DFT results

Task: estimate the DFT (LDA) result for VRhAuZn (space group I-4m2, No. 119).
Answer: DOS near E_F (about ±0.2 eV) 0.878 states/eV per atom, mean magnitude of the group velocity on the Fermi surface 1.981 10⁵ m/s, electron spin polarization in an energy window around E_F 70.88 % and largest single-site spin moment (m_max) 1.113 μB

Task: estimate the TM result for SrNiCoSn2 (space group P4/nmm, No. 129) (+0.5% biaxial strain in the (001) plane).
Answer: DOS near E_F (about ±0.2 eV) 0.876 states/eV per atom

Q: What does DFT-r2SCAN give for V4MnRu (space group P4/mmm, No. 123)?
A: The DOS near E_F (about ±0.2 eV) is 0.571 states/eV per atom.

Q: What does DFT-r2SCAN give for IrPd2Ge4 (space group P-1) (-1% uniaxial strain along [001])?
A: The DOS near E_F (about ±0.2 eV) is 0.296 states/eV per atom, the E_strained − E_unstrained is 0.752 meV per atom and the axial stress under uniaxial loading (tensile positive) is -1.509 GPa.

Task: estimate the DFT-r2SCAN result for MnTiVTe4 (space group Cm) (remark: not the ground state).
Answer: DOS near E_F (about ±0.2 eV) 0.794 states/eV per atom, electron spin polarization in an energy window around E_F 16.55 % and largest single-site spin moment (m_max) 3.802 μB

Q: What does WC give for ordered ZnSe0.8Te0.2 (space group I4/mmm, No. 139)?
A: The DOS near E_F (about ±0.2 eV) is 0.366 states/eV per atom.

Task: estimate the DFT-HSE06 result for EuCo4P3 (space group P4/mmm, No. 123) (+2% biaxial strain in the (001) plane, other dimensions held).
Answer: DOS near E_F (about ±0.2 eV) 0.283 states/eV per atom, electron spin polarization in an energy window around E_F 13.14 %, largest single-site spin moment (m_max) 6.921 μB, E_strained − E_unstrained 13.41 meV per atom and direction-averaged in-plane stress σ_ip (positive for tension) 7.608 GPa

Q: What does DFT-PBEsol give for V5Mn4Cu (space group P4/mmm, No. 123)?
A: The DOS near E_F (about ±0.2 eV) is 0.571 states/eV per atom.

Q: What does DFT-r2SCAN give for a two-dimensional structure of HfTaS2Se2 (+1.2% biaxial strain in its plane)?
A: The DOS near E_F (about ±0.2 eV) is 0.366 states/eV per atom, the E_strained − E_unstrained is 3.212 meV per atom and the avg. in-plane σ_2D (tension > 0) is 1.205 N/m.

Q: What does DFT-PBEsol give for BaMgIn3 (space group I-4m2, No. 119) (at 3 GPa)?
A: The DOS near E_F (about ±0.2 eV) is 0.303 states/eV per atom.

Q: What does vdW-DF2 give for 1T-TiTe2 (+0.5% uniaxial strain along [11-20])?
A: The DOS near E_F (about ±0.2 eV) is 0.566 states/eV per atom, the mean magnitude of the group velocity on the Fermi surface is 2.445 10⁵ m/s, the E_strained − E_unstrained is 0.114 meV per atom and the axial stress under uniaxial loading (tensile positive) is 0.216 GPa.

Q: What does WC give for Hg2ZnSb2 (space group P3m1, No. 156) (+1% biaxial strain in the (0001) plane)?
A: The DOS near E_F (about ±0.2 eV) is 0.419 states/eV per atom.

Q: What does r2SCAN+rVV10 give for MnPd2Ni (space group P4/mmm) (remark: not the ground state)?
A: The DOS near E_F (about ±0.2 eV) is 0.834 states/eV per atom, the mean magnitude of the group velocity on the Fermi surface is 3.046 10⁵ m/s, the electron spin polarization in an energy window around E_F is -70.74 %, the largest single-site spin moment (m_max) is 4.201 μB and the orbital contribution to the magnetic moment of the most magnetic element is 0.011 μB.

Q: What does r2SCAN+SOC give for PdTe2 (space group P-3m1) (+3% biaxial strain in the (10-10) plane, other dimensions held)?
A: The DOS near E_F (about ±0.2 eV) is 0.472 states/eV per atom, the mean magnitude of the group velocity on the Fermi surface is 5.445 10⁵ m/s, the E_strained − E_unstrained is 13.73 meV per atom and the direction-averaged in-plane stress σ_ip (positive for tension) is 2.685 GPa.

Task: estimate the DFT-r2SCAN result for ScTi2N3 (space group P-3m1).
Answer: DOS near E_F (about ±0.2 eV) 0.320 states/eV per atom

Q: What does PBEsol+SOC give for Sc5GaTe4 (space group I4/m, No. 87) (at 0.5 GPa)?
A: The DOS near E_F (about ±0.2 eV) is 0.519 states/eV per atom.

Task: estimate the DFT-PBEsol result for SrCuGe (space group P63/mmc, No. 194).
Answer: DOS near E_F (about ±0.2 eV) 0.803 states/eV per atom, arithmetic mean of the Voigt and Reuss shear moduli 28.21 GPa, isotropic Young's modulus in the Voigt–Reuss–Hill (VRH) scheme 73.02 GPa, elastic constant C11 110.0 GPa, elastic constant C12 63.34 GPa and elastic constant C13 30.06 GPa

Q: What does DFT-r2SCAN give for CsCl-type PdAl (-1% uniaxial strain along [111])?
A: The DOS near E_F (about ±0.2 eV) is 0.298 states/eV per atom, the mean magnitude of the group velocity on the Fermi surface is 11.01 10⁵ m/s, the E_strained − E_unstrained is 1.124 meV per atom and the axial stress under uniaxial loading (tensile positive) is -2.587 GPa.

Task: estimate the HISS+SOC result for 2Ha-TaSe2 (-3% uniaxial strain along [11-20], other dimensions held).
Answer: DOS near E_F (about ±0.2 eV) 0.441 states/eV per atom

Q: What does OFR2 give for Ru3Ir4 (space group I4/mmm, No. 139)?
A: The DOS near E_F (about ±0.2 eV) is 0.938 states/eV per atom.

Q: What does DFT-r2SCAN give for YScSe (space group P4/nmm, No. 129) (+0.8% biaxial strain in the (001) plane)?
A: The DOS near E_F (about ±0.2 eV) is 0.772 states/eV per atom, the E_strained − E_unstrained is 1.369 meV per atom and the direction-averaged in-plane stress σ_ip (positive for tension) is 1.307 GPa.

Task: estimate the vdW-DF3-opt2 result for InGaPSb (space group Pmmm, No. 47).
Answer: DOS near E_F (about ±0.2 eV) 0.491 states/eV per atom and mean magnitude of the group velocity on the Fermi surface 8.084 10⁵ m/s

Task: estimate the DFT-PBEsol result for Hf3TaN (space group Pm-3m, No. 221).
Answer: DOS near E_F (about ±0.2 eV) 0.547 states/eV per atom, arithmetic mean of the Voigt and Reuss shear moduli 105.4 GPa, isotropic Young's modulus in the Voigt–Reuss–Hill (VRH) scheme 265.3 GPa, elastic constant C11 303.5 GPa, elastic constant C12 122.8 GPa and elastic constant C44 116.8 GPa

Q: What does DFT-PBEsol give for CrS (space group P63/mmc, No. 194) (remark: not the ground state)?
A: The DOS near E_F (about ±0.2 eV) is 0.740 states/eV per atom, the electron spin polarization in an energy window around E_F is -0.04 %, the arithmetic mean of the Voigt and Reuss shear moduli is 76.48 GPa, the isotropic Young's modulus in the Voigt–Reuss–Hill (VRH) scheme is 179.9 GPa, the elastic constant C11 is 152.7 GPa and the elastic constant C12 is 34.16 GPa.